DFT results

NaBiInF₆ (No. 216) | r²SCAN | atomic volume: 19.9 A^3/atom